Simulation summary

Task: estimate the AM05 result for AgAu5O4 (No. 12).
Answer: enthalpy of formation 0.09 eV per atom

Q: What does SOGGA give for Sc2IrNi2Pt (No. 12)?
A: The mean atomic volume is 14.8 Å³/atom.

Q: What does r2SCAN+SOC give for ordered Ta0.5Nb0.5Mo(010) surface (No. 35) (11.4 Å thin film)?
A: The N(E) within ~0.2 eV of EF is 0.781 states/eV per atom.

Task: estimate the PET-OMAD-S (machine-learned potential) result for the (110) surface of CaZr4Zn5 (P4/mmm) (4.7 Å film).
Answer: surface energy per unit area 1.45 J m⁻²

Q: What does LDA give for the neutral V_Sc defect (8-fold site) in Sc3Si5 (No. 1) (Si-rich limit, 32-atom supercell) (remark: doubtful: it includes the strain energy of another functional's geometry)?
A: The defect formation enthalpy ΔHf is 2.16 eV.

Task: estimate the HSE06 result for MgPbF6(11-20) surface (No. 148) (5.3 Å thin film).
Answer: electron affinity χ 6.22 eV

Q: What does TM give for K2LiInAs2(110) surface (No. 64) (9.9 Å thin film)?
A: The calculated minimum direct energy gap is 0.914 eV.

Q: What does r²SCAN give for the neutral Co_Zn defect (site 1 of 4) in Co2AgZn9 (No. 123) (48-atom supercell, elemental reference states)?
A: The defect formation enthalpy ΔHf is -0.23 eV.

Q: What does r²SCAN give for a neutral P-on-Al antisite (site 2 of 3) in InAl5P6 (C222) (24-atom cell, from the pure elements)?
A: The defect formation enthalpy ΔHf is 3.43 eV.

Task: estimate the PBEsol result for the (10-10) surface of Ir5Co (P-62m) (8.1 Å film) (remark: not the ground state).
Answer: calculated band-gap energy 0.00 eV

Task: estimate the HSE06 result for the Si_Ge defect in YNi2GeP (No. 107) (site fraction 1/5).
Answer: ΔE_sub -0.46 eV

Task: estimate the MEAM (force field) result for MnNi5 (P-62m).
Answer: lowest zone-center optical phonon frequency (negative if imaginary) 146.6 cm⁻¹

Task: estimate the HSE06 result for Rb2CoF4 (No. 139).
Answer: largest single-site spin moment (m_max) 2.776 μB

Task: estimate the r²SCAN result for ordered ZrSe0.5S0.5 (No. 74).
Answer: mean atomic volume 19.4 Å³/atom

Task: estimate the r²SCAN result for ScZr7 (No. 71).
Answer: N(E) within ~0.4 eV of EF 0.921 states/eV per atom

Task: estimate the HSE06 result for the neutral V_Ge defect (site 4 of 6) in Ge11Si (No. 5) (Si-rich limit, 48-atom supercell) (remark: doubtful: it includes the strain energy of another functional's geometry).
Answer: defect formation enthalpy ΔHf 3.51 eV